Simulation summary

1. Si, N_i–O_i complex, charge 0, spin 1/2, about Cs symmetry, nucleus: Si with 4 Si at 2.34 to 2.36 Å, 3.78 Å from the atom with the most spin, mean of 2 alike: DD-PBE0 on HSE06 geometries (remark: this charge is never the stable one; the isotropic part lacks core polarization) isotropic hyperfine constant a(²⁹Si) -23.1 MHz, anisotropic HF interaction constant b for ²⁹Si (defined by A∥ = a + 2b) -3.47 MHz